Compound, Space group, Case, Theory, Remark, Highest Γ-point phonon frequency [1/cm]
ordered Ga0.6Al0.4Bi, "I-4m2, #119", -, r2SCAN, without LO-TO splitting, 301
alpha-MgCl2, R-3m, +3.6% shear strain between [1-100] and [11-20], r2SCAN+D3(BJ), without LO-TO splitting, 353
Co2C, "Pnnm, #58", (001) in-plane biaxial strain of -2.25%, r2SCAN, without LO-TO splitting, 740
GeSc2STe3, "R3m, #160", -, rVV10, without LO-TO splitting, 266
TiRu7, "Fmm2, #42", -, PBEsol, without LO-TO splitting, 273
Ti2Ru3Sb2, "R3m, #160", -, r2SCAN, without LO-TO splitting, 271
ordered ZrTa0.5Nb0.5O4F, "P2, #3", -, HSE06, without LO-TO splitting, 917
MgZrN2, "R-3m, #166", at 10 gigapascals, PBEsol, without LO-TO splitting, 659
hexagonal PdTe, -, uniaxially strained by +2.4% along [1-100], r2SCAN, without LO-TO splitting, 170
Ni7Al, "I4/mmm, #139", (100) in-plane biaxial strain of +0.75%, EAM (force field), without LO-TO splitting, 365
HfTa3CN3, Pm-3m, -, PBEsol, without LO-TO splitting, 594
Nb3Al5As, "C2, #5", -, r2SCAN, without LO-TO splitting, 365